Computed values

According to r2SCAN+rVV10, partially Cl-substituted Si(111):H (one H per top Si atom, 0.9 H nm⁻² exchanged for Cl) (simulation cell with a 1.15 nm² cross-section parallel to the surface) (remark: from a provisional projection) has a mean Cl-Si ICOHP (added Cl bonded to 1 Si) of -6.74 eV and a mean Cl-Si bond order ICOBI (added Cl bonded to 1 Si) of 0.86.